DFT results

| formula | case | method | remark | result |
|---|---|---|---|---|
| InGaZnO4 (indium gallium zinc oxide) | recoil event initiated on the oxygen sublattice, layered, Ga/Zn-ordered structure, axes b < a < c, bonded to 2 Ga and 2 Zn, 182-atom cell at 0 K, kicked about 3° off the line of one of its bonds, towards that neighbour, 3° from pointing at a bonded neighbour, 82° from the c axis, on a line that passes 0.1 Å from the Ga atom 1.9 Å ahead, one trajectory after a recoil of 35.7 eV | r2SCAN molecular dynamics | may be off, as a trajectory didn't conserve energy well | PKA displacement at t = 2.71 fs 0.55 angstrom; PKA displacement at t = 3.82 fs 0.73 angstrom; PKA displacement at t = 5.68 fs 0.87 angstrom; PKA displacement at t = 8.64 fs 0.63 angstrom; PKA displacement at t = 12.76 fs 0.25 angstrom; PKA displacement at t = 18.51 fs 0.76 angstrom |
| AlF3 (aluminum fluoride) | recoil event initiated on the fluorine sublattice, α-AlF3, 2 Al neighbours, 176-atom supercell at 0 K, PKA ≈3° off a bond axis pointing towards that neighbour, 3° from the closest bond direction, 124° from c, impact parameter 0.1 Å with the Al atom 1.8 Å ahead, single trajectory at E_PKA = 56.3 eV | r2SCAN molecular dynamics | the pseudopotentials are a few % off in the closest collision | PKA displacement at t = 30.42 fs 0.61 angstrom; PKA displacement at t = 45.33 fs 0.86 angstrom; PKA displacement at t = 68.13 fs 0.90 angstrom; PKA displacement at t = 102.16 fs 0.17 angstrom; PKA displacement at t = 151.21 fs 0.41 angstrom; PKA displacement at t = 227.48 fs 0.25 angstrom |